Calculated properties

A neutral O interstitial in alpha-Al2O3 (R-3c) (40-atom cell) was studied in GGA-PBEsol, where its maximum change in position of a host atom equals 0.732 Å. Neutral Hᵢ in Ge₅C (I4̄m2) (simulation box of 30 atoms) was studied in GGA-PBEsol, where its maximum change in position of a host atom equals 0.564 Å. Within GGA-PBE, a neutral Pd interstitial in half-Heusler YPdSb (F-43m) (24-atom cell) is found to have a maximum change in position of a host atom of 0.067 Å. Neutral V_{O} (site 2 of 6) in barium strontium titanium oxide (Ba₂SrTi₃O₉) (P4mm) (simulation box of 30 atoms) was studied in GGA-PBE, where its maximum change in position of a host atom equals 0.355 Å. Within GGA-PBE, a neutral B interstitial in TiMo2Si6 (C222) (36-atom cell) is found to have a maximum change in position of a host atom of 0.352 Å. Neutral Mgᵢ in magnesium tantalate (Pmn2₁) (simulation box of 36 atoms) was studied in GGA-PBEsol, where its maximum change in position of a host atom equals 0.244 Å. Neutral Oᵢ in zinc cadmium tin oxide (Zn₃CdSn₂O₈) (Pm) (simulation box of 28 atoms) was studied in GGA-PBEsol, where its maximum change in position of a host atom equals 0.675 Å. Within GGA-PBEsol, a neutral Cu interstitial in Cs2HF (R-3m) (28-atom cell) is found to have a maximum change in position of a host atom of 0.898 Å. Within r²SCAN+D3(BJ), neutral Hᵢ in NbSSe (Pm) (simulation box of 36 atoms) is found to have a maximum change in position of a host atom of 0.131 Å. Within GGA-PBE, neutral Hᵢ in naquite (iron monosilicide) (simulation box of 32 atoms) is found to have a maximum change in position of a host atom of 0.083 Å. A neutral H interstitial in TaSiC2 (P3m1) (32-atom cell) was studied in GGA-PBE, where its maximum change in position of a host atom equals 0.045 Å. Neutral Heᵢ in Si₂C₃ (I4̄m2) (simulation box of 50 atoms) was studied in r²SCAN, where its maximum change in position of a host atom equals 0.059 Å. Neutral V_{Mo} in MoPO₅ (P4/n) (simulation box of 28 atoms) was studied in r²SCAN, where its maximum change in position of a host atom equals 0.201 Å. Within r²SCAN, neutral Xeᵢ in sodium ytterbium sulfide (NaYbS₂) (R3̄m) (simulation box of 28 atoms) is found to have a maximum change in position of a host atom of 2.202 Å. Neutral Nᵢ in stage-1 LiC₆ (simulation box of 42 atoms) was studied in r²SCAN, where its maximum change in position of a host atom equals 0.611 Å. Within DFT-LDA, neutral V_{Ge} (next to 1 C) in Ge₃C (P3m1) (simulation box of 36 atoms) is found to have a maximum change in position of a host atom of 0.528 Å. Within GGA-PBEsol, a neutral Li interstitial in SiSn (F-43m) (32-atom cell) is found to have a maximum change in position of a host atom of 0.046 Å. A neutral H interstitial in CdHgSSe (R3m) (28-atom cell) was studied in DFT-LDA, where its maximum change in position of a host atom equals 0.650 Å. Within GGA-PBEsol, neutral Nᵢ in Ti₆SeS₅ (P6̄m2) (simulation box of 36 atoms) is found to have a maximum change in position of a host atom of 0.512 Å. Within r²SCAN, neutral Nᵢ in hafnium zirconium titanium nitride (HfZrTi₂N₄) (I4̄m2) (simulation box of 32 atoms) is found to have a maximum change in position of a host atom of 0.628 Å. Within GGA-PBEsol, neutral Oᵢ in intermetallic In₅Sn (R32) (biaxial ε∥ = +2% on (0001), 24 atoms/cell) is found to have a maximum change in position of a host atom of 0.234 Å. Neutral Geᵢ in Si₃GeSn₂ (P3m1) (simulation box of 24 atoms) was studied in GGA-PBEsol, where its maximum change in position of a host atom equals 1.838 Å. Within GGA-PBE, neutral Liᵢ in silica (P6₃22) (simulation box of 36 atoms) is found to have a maximum change in position of a host atom of 0.487 Å. A neutral Au interstitial in Au6Cu (R-3m) (28-atom cell) was studied in GGA-PBE, where its maximum change in position of a host atom equals 1.931 Å. Within r²SCAN, neutral Hᵢ in magnesium hafnium titanium oxide (Mg₄HfTiO₈) (C2/m) (simulation box of 28 atoms) is found to have a maximum change in position of a host atom of 0.247 Å. Neutral Fᵢ in ordered In₁.₅Ga₀.₅O₃ (R3) (simulation box of 40 atoms) was studied in GGA-PBEsol, where its maximum change in position of a host atom equals 0.185 Å. Within GGA-PBE, neutral Cuᵢ in hafnium zirconium titanium oxide (HfZrTi₂O₈) (P2) (simulation box of 36 atoms) is found to have a maximum change in position of a host atom of 0.109 Å. Within GGA-PBEsol, neutral Oᵢ in hcp aluminum (simulation box of 36 atoms) is found to have a maximum change in position of a host atom of 0.166 Å. Within GGA-PBE, neutral Bᵢ in zirconium niobium carbide (ZrNb₃C₄) (R3̄m) (simulation box of 32 atoms) is found to have a maximum change in position of a host atom of 0.462 Å. Within GGA-PBEsol, neutral Oᵢ in rocksalt titanium nitride (simulation box of 32 atoms) is found to have a maximum change in position of a host atom of 0.287 Å. A neutral Ga interstitial in wurtzite GaN (P63mc) (36-atom cell) was studied in GGA-PBEsol, where its maximum change in position of a host atom equals 0.822 Å. Within GGA-PBE, neutral V_{Ga} in GaAlNAs (R3m) (simulation box of 28 atoms) is found to have a maximum change in position of a host atom of 0.453 Å.